Calculated properties

At the DD-PBE0 on HSE06 geometries level, substitutional Y on the Hf site (Y$_\text{Hf}$) in orthorhombic hafnium oxide (Pca2$_1$, No. 29) (charge 0, spin 1/2, about C1 symmetry, nucleus: Y with 7 O at 2.15 to 2.43 Å, part of the defect, 4.67 Å from the atom with the most spin) (remark: a lower, rearranged state exists; the defect's images may have set the spin's place; the electron may be partly the host's own) shows an integrated spin magnetization in the atom's Voronoi volume of 0.004 electrons.
At the level of a mean-field microkinetic model on RPBE//rev-vdW-DF2 (worse than guessing on published processes), thermal ALD of CuAl2 on Al-terminated θ-CuAl2(001) from Cu(hfac)(cod), then Al(C2H5)3 (doses: 10 Pa for 2 s then 100 Pa for 10 s, with 5 s purges, cod: 1,5-cyclooctadiene, hfac: hexafluoroacetylacetonate) (remark: this model missed its lab check; the precursor already loosens a ligand as it lands; the model has no sink for the precursor's carbon, so any that stays limits growth; saturation is unsure, as dense layers rebuild the surface; no growth of CuAl2, with solid C favoured; that may be false, as this functional puts deposition too far uphill) shows a net Al atom uptake per ALD cycle at 400 °C of 0.015 atoms/nm² and a net Cu atom uptake per ALD cycle at 400 °C of 0.00 atoms/nm².
At the harmonic transition-state theory on RPBE//rev-vdW-DF2 level, the reaction HCl* + O* → OH* + Cl* on Al/Cu-terminated η2-CuAl(001) (axes b < c < a) shows a 200 °C forward rate constant per site at unit coverages, log10(k/s⁻¹) of 12.1, a 300 °C forward rate constant per site at unit coverages, log10(k/s⁻¹) of 12.2, a 400 °C forward rate constant per site at unit coverages, log10(k/s⁻¹) of 12.4 and a 300 °C reverse rate constant per site at unit coverages, log10(k/s⁻¹) of -1.0.
At the RPBE on rescaled r²SCAN geometries level, a free-standing 0.98 nm diameter [2-1-10] nanowire of Pt2Al3 (P-3m1) (20 atoms per repeat, as Al12Pt8, 300 K, current along the wire) (remark: not checked against measurements; partly reconstructed from the ideal cut) shows a ballistic conductance G$_b$ with E$_F$ shifted by -0.2 eV of 6.66 G₀, a ballistic conductance G$_b$ with E$_F$ shifted by -0.1 eV of 8.55 G₀, a ballistic conductance G$_b$ with E$_F$ shifted by +0.1 eV of 5.65 G₀ and a ballistic conductance G$_b$ with E$_F$ shifted by +0.2 eV of 5.08 G₀.
According to DD-PBE0 on HSE06 geometries, substitutional Rh on the Zn site (Rh$_\text{Zn}$) in wurtzite zinc oxide (P6$_3$mc, No. 186) (charge 0, spin 3/2, about C3v symmetry, nucleus: O with 3 Zn at 1.96 Å and 1 Rh at 2.12 Å, 2.12 Å from the atom with the most spin, mean of 3 alike) has a ¹⁷O hyperfine coupling (A$_{xx}$ + A$_{yy}$ + A$_{zz}$)/3 of -20.1 MHz, a ¹⁷O dipolar hyperfine coupling T (A∥ = a$_{iso}$ + 2T) of -4.63 MHz, a ¹⁷O quadrupole coupling constant of -0.36 MHz and an integrated spin magnetization in the atom's Voronoi volume of 0.146 electrons.
According to r²SCAN+rVV10, anatase TiO2 with 1 In for Ti and 1 V for Ti in 16 formula units (lowest arrangement found, stress-free) (remark: this method missed its lab check; these methods wrongly put other TiO2 phases below rutile) has an energy relative to rutile of 19.3 meV per formula unit.
At the r2SCAN meta-GGA level, Al_i at the C-terminated core of the 90° Shockley partial in cubic silicon carbide (F-43m, No. 216) (Burgers vector 1/6⟨112⟩, line along ⟨110⟩, glide plane (111), core structure: glide set, with the double-period reconstruction, one defect per 12.3 Å of line) shows a d$_{min}$(Al–X) in bulk, X = any neighboring atom, charge state +3 of 1.89 angstrom and a Löwdin atomic charge on Al in the bulk (q = +3) of 0.89 e.
At the r²SCAN+rVV10//rev-vdW-DF2 level, the reaction H2O* → OH* + H* on Ru(10-15) precovered with 1.2 chd per nm² (1.69 nm² cell, chd: 1,3-cyclohexadiene) (remark: the same calculation in rev-vdW-DF2 missed its lab check on clean surfaces' barriers; any barrier to entering the layer is left out) shows an E$_a$,app (from the gas-phase reactant) of -0.14 eV.
According to rev-vdW-DF2, the band of the bend of NH bonded to two Si (mixed with the antisymmetric Si-N stretch of NH bonded to two Si; one mode per cell) at the reacting site after the step O-H* + Hf(NMe2)4 → O-Hf(NMe2)3* + HNMe2 on β-Si$_3$N$_4$(0001) covered with OH (6.0 nm⁻²) and NH (6.0 nm⁻²) (1.5 nm² supercell) (remark: not checked against measurements; the product may have lower forms) has an I$_{IR}$ per cell (E ⊥ surface) of 1.8 km/mol.
At the r²SCAN+rVV10 on rev-vdW-DF2 geometries level, an ordered monolayer of the amine C12H27N (R-NH2 → RNH2*, R = dodecyl) on bare (100) surface of ZrN (coverage 3.82 molecules nm⁻², 2 per surface cell) (remark: this kind of calculation missed its lab check; such changes were mostly too negative) shows a Φ$_{coated}$ − Φ$_{uncoated}$ of -1.22 eV.
At the ωB97X-D3(BJ) level, the product complex of the gas-phase abstraction Al(CH3CH(CH3)O)(CH3)2 + O → Al(CH3CH(CH2)O)(CH3)2 + OH (S = 1) shows an entropy minus the summed entropies of the isolated reactants, all at 1 bar and 298 K of -112.1 J/(mol K), an Al···O separation in the additional bonding contact between the reactants of 1.72 angstrom, a Mayer bond order for the additional inter-reactant Al-O bond of 1.19, a net charge of the first reactant fragment from Hirshfeld population analysis of 0.43 e and a spin density summed over the first reactant's atoms of 1.96.
According to r2SCAN meta-GGA, an In atom (neighbours O at 2.10, 2.16, 2.16, 2.45 and 2.47 Å; H at 1.83 Å; nearest metal Zn at 3.03 Å; 1.83 Å from the defect) at an O vacancy holding two H (charge 0; as two H on metals; the missing O was bonded to 4 In; nearest metals In at 2.2 Å, In at 2.3 Å, In at 2.4 Å, In at 2.8 Å and Zn at 3.0 Å) in amorphous In-Ga-Zn-O (In:Ga:Zn = 2:1:3) (remark: such values missed their lab check, which had only other elements; a learned potential made the glass) has a ¹¹⁵In nuclear quadrupole coupling constant (C_Q) of 218 MHz and an EFG asymmetry parameter η of 0.74.
At the HSE06 at r²SCAN's lattice level, substitutional P on the Ge site (P$_\text{Ge}$) in alpha-quartz germanium dioxide (charge +1, C2 symmetry, local vibrational mode: the 2nd highest of 9, mainly a stretch of O-P) (remark: its lab check passed, but had no case like this) shows a harmonic wavenumber of 1104 cm^-1.
According to (RPA+rSE)@PBEsol//r²SCAN+rVV10, the reaction 1/2 I2(g) → I(surface) on I adsorbed on clean Si(100)-p(2×2) with tilted dimers, 5.1 atoms/nm² (surface unit cell of 1.18 nm²) (remark: r2SCAN+rVV10 missed its lab check on metals) has a coverage-averaged reaction energy, 0 → this coverage of -1.93 eV.
At the r²SCAN+rVV10 level, the band of the bend of OH bonded to Al and Si (one mode per cell) at the reacting site after the step Al-O-H* + Hf(NMe2)4 → Al-O-Hf(NMe2)3* + HNMe2 (earlier: AlMe3 monomer binds at O-H and loses Me as CH4, then H2O replaces the grafted group's Me with OH, releasing CH4 (twice)) on α-cristobalite SiO$_2$(101) with a single-silanol density of 4.9 nm⁻² (1.6 nm² supercell) (remark: not checked against measurements; the product may have lower forms) shows an I$_{IR}$ per cell (E ⊥ surface) of 46 km/mol.
At the rev-vdW-DF2 level, atomic F on the Si/Ti-terminated TiSi(210) surface (axes b < c < a, the most weakly bound atom of an adsorbed layer of 5.1 F atoms/nm² (5 per cell), with the others left on the surface, most stable site) shows a F local vibrational mode (LVM) frequency, lowest of three, host frozen of 109 cm^-1, a middle of the three vibrational frequencies of F (host atoms fixed) of 150 cm^-1 and a highest of the three vibrational frequencies of F (host atoms fixed) of 553 cm^-1.
According to r²SCAN-D4//ωB97X-D3(BJ), an intermediate complex in the ligand exchange WOF$_4$ + Al(CH$_3$)$_2$Cl → WOClF$_3$ + Al(CH$_3$)$_2$F in the gas phase (singlet spin state, old bonds retained alongside the new) (remark: not checked against measurements) has an enthalpy relative to the separated reactants at 298 K of -102.8 kJ/mol.
At the HSE06 hybrid DFT level, the Si–vacancy complex (Si$_\text{Ga}$–V$_\text{As}$) in zinc-blende gallium arsenide (charge +1, spin 1/2, about Cs symmetry, nucleus: As with 4 Ga at 2.45 to 2.46 Å, 6.18 Å from the atom with the most spin, mean of 2 alike) (remark: this charge is never the stable one) shows a ⁷⁵As NQCC of 9.84 MHz, an EFG asymmetry parameter η of 0.66, an integrated spin magnetization in the atom's Voronoi volume of 0.016 electrons, a N$_s$↑ − N$_s$↓ in the atom's PAW sphere of 0.001 electrons and a p-projected spin magnetization within the atom's PAW sphere of 0.008 electrons.
According to harmonic transition-state theory on RPBE//rev-vdW-DF2, MoBr$_2$* → MoBr* + Br* on the Mo/Si-terminated (110) surface of tetragonal MoSi$_2$ has a lg(k$_{fwd}$/s⁻¹) at 200 °C of 1.8, a lg(k$_{fwd}$/s⁻¹) at 300 °C of 3.7, a lg(k$_{fwd}$/s⁻¹) at 400 °C of 5.1 and a 300 °C reverse rate constant per site at unit coverages, log10(k/s⁻¹) of 6.2.
At the r2SCAN meta-GGA level, ZnO (P63mc) at a doping level of 2.6×10²¹ cm⁻³ (6.25% substitution of Zn by Bi) (periodic charge-neutral doping, pristine r2SCAN lattice constants) (remark: not checked against measurements) shows an average relative lattice constant change expected on relaxing the supercell of 1.433 %, a (c − c₀)/c₀ expected on cell optimisation of 1.984 %, a stress-free strain perpendicular to c of 1.157 %, a lattice strain Δa/a$_0$ normalised by the number of dopant atoms per unit volume of 5.42 Å^3 and a calculated E$_g$(strained) − E$_g$(unstrained) for the dopant-induced lattice strain alone of -0.074 eV.
At the r2SCAN meta-GGA level, a Ga atom (neighbours O at 1.88, 1.90, 1.94, 1.96 and 2.05 Å; nearest metal Ga at 2.92 Å) in amorphous GaZnO_x (Ga/Zn = 5/1) (quenched, defect-free, sample ID 7) (remark: not checked against measurements; a learned potential made the glass) shows a ΔE$_B$(Ga 1s, initial state) with respect to the pristine-film Ga average of 0.06 eV.
At the HSE06 on r²SCAN geometries level, an O atom (bonded to 2 Ga and 1 Zn; to 3 Ga without the defect; 1.75 Å from the defect) at an O vacancy (charge +2; the missing O was bonded to 2 Ga and 1 Zn; nearest metals Zn at 1.9 Å, Ga at 2.5 Å, Ga at 2.8 Å, Ga at 2.8 Å and Ga at 3.2 Å) in amorphous GaZnO_x (Ga/Zn = 2/1) (remark: such values missed their lab check; a learned potential made the glass) shows a ¹⁷O NMR quadrupolar coupling parameter C_Q of 5.88 MHz.
According to r²SCAN+rVV10, wurtzite GaN with Ca on 25% of the cation sites and Nb on 12.5% of the cation sites (stress-free, one quasi-random Ga30Ca12Nb6N48 cell) has an average Born effective charge of Ga perpendicular to the c axis of 2.80 e, a mean Z*$_{zz}$ of Ga (z ∥ c) of 2.72 e, an average Born effective charge of Nb perpendicular to the c axis of 4.08 e, a mean Z*$_{zz}$ of Nb (z ∥ c) of 4.12 e, an average Born effective charge of Ca perpendicular to the c axis of 2.15 e and a mean Z*$_{zz}$ of Ca (z ∥ c) of 2.33 e.
According to PBEsol ΔSCF on r²SCAN+rVV10 geometries, a C atom (bonded to 3 H and N; one of 6 alike) of intact adsorbed SiH(NMe2)3 on pristine anatase TiO$_2$(101) (adsorbed at a surface density of 0.86 × 10¹⁴ per cm²) (remark: its lab check passed, but had no case like this; at best metastable, as a reacted form is lower) has a BE(C 1s) relative to E$_{vac}$ of the surface prior to adsorption (single-line experimental calibration) of 290.78 eV.